DFT results

orthorhombic Zr₄Mn₃Rh [Pmmm]; r2SCAN; saturation magnetic polarisation Js: 0.55 T; spin polarization at the Fermi level: -47 %
monoclinic SrAl₂TeO₆ [C2/c]; r²SCAN shifted to the HSE06 gap; b-axis refractive index at 589 nm: 1.79; 589 nm refractive index along an indicatrix axis inclined at 20° to a: 1.81; RI at 589 nm (36° from the c axis): 1.89
orthorhombic InGa₄S₇ [Pmn2₁]; r²SCAN+rVV10; electron DOS effective mass: 2.2 m0; electron effective density of states (Nc) at 300 K: 8.4e+19 cm⁻³; spacing of the two lowest conduction bands in the spin channel of the CBM: 0.00 eV; mh*: 11 m0; valence band DOS mass: 11 m0; effective DOS Nv (T = 300 K): 8.8e+20 cm⁻³
orthorhombic Mg₂Rh₃In₃ [Immm]; r2SCAN; 4d orbital population per Rh atom (occupied states): 8.6; centroid of the occupied Rh 4d PDOS (EF = 0): -2.33 eV; 5s orbital population per In atom (occupied states): 1.1; centroid of the occupied In 5s PDOS (EF = 0): -6.61 eV; 5p orbital population per In atom (occupied states): 2.3; centroid of the occupied In 5p PDOS (EF = 0): -3.75 eV
Ba2AgAl4Ge3 [P-4m2]; r2SCAN; barium electric field gradient (Vzz): -3.28 ×10²¹ V/m²; Ba quadrupolar asymmetry parameter ηQ: 0.71; abs(CQ) for Ba: 18.7 MHz; highest pure quadrupole resonance frequency of barium: 10.1 MHz; silver electric field gradient (Vzz): -9.85 ×10²¹ V/m²; Ag quadrupolar asymmetry parameter ηQ: 0.00
Hf2ZrIr3 [Cmmm]; r2SCAN; formation energy per atom: -0.93 eV/atom
Rb3Fe2Se4 [Pnma]; HSE06; calculated energy gap: 2.40 eV
cubic TiCoIrSi [F4̄3m]; r2SCAN; magnetic moment on the titanium atom: 0.13 Bohr magnetons; magnetic moment on the cobalt atom: 1.66 Bohr magnetons; magnetic moment on the iridium atom: 0.22 Bohr magnetons; magnetic moment on the silicon atom: 0.04 Bohr magnetons
BiMnVO5 [P-1]; r²SCAN+U; CBM effective mass: 4.20 m0
orthorhombic CaYCuTeSe₂ [Cmcm]; r²SCAN+rVV10; first-order pressure coefficient of the electronic gap: 5.3 meV/GPa; calculated band gap volume deformation potential: -0.24 eV; calculated direct band gap deformation potential ∂Eg,dir/∂ln V: -0.24 eV; bulk modulus −V(∂P/∂V): 46.0 GPa
triclinic C₅H₈NO₈PSr₂ [P1̄]; r²SCAN+rVV10; average Bader volume per Sr atom: 16.6 Å^3; average Bader volume per C atom: 7.0 Å^3; average Bader volume per P atom: 3.4 Å^3; average Bader volume per O atom: 16.6 Å^3; average Bader volume per N atom: 9.8 Å^3; average Bader volume per H atom: 5.3 Å^3
hexagonal Cu₂U₃Se₇ [P6₃]; r2SCAN; electron DOS effective mass: 6.9 m0; electron effective density of states (Nc) at 300 K: 4.6e+20 cm⁻³; spacing of the two lowest conduction bands in the spin channel of the CBM: 0.00 eV; absolute energy difference between the majority- and minority-spin conduction band edges: 0.79 eV; mh*: 0.83 m0; valence band DOS mass: 0.64 m0
cubic NbFeRuSn [F4̄3m], 119Sn Mössbauer spectrum; r2SCAN; δIS (Sn, rel. to CaSnO₃ or SnO₂): 1.18 mm/s; quadrupolar splitting for Sn: -0.11 mm/s; tin electric field gradient (Vzz): 1.32 ×10²¹ V/m²; Sn quadrupolar asymmetry parameter ηQ: 0.00
tetragonal Fr₄TlBr₅ [I4]; r²SCAN+rVV10; average Bader volume per Fr atom: 45.8 Å^3; average Bader volume per Tl atom: 36.9 Å^3; average Bader volume per Br atom: 46.5 Å^3
AuBi [P63/mmc]; r²SCAN+rVV10; bare intraband plasma frequency ħω_p: 8.41 eV; lowest principal unscreened plasma frequency: 8.27 eV; lowest bulk plasmon energy: 11.00 eV; Q_LSP (−ε′/ε″) at 633 nm: 0.91; αs (opaque sample): 26 %; visible light transmission (VLT) through a 10 nm film: 34 %
tetragonal ZrRhIrSn [I4̄m2]; r2SCAN; resistivity × MFP, worst axis: 81.4 ×10⁻¹⁶ Ω m²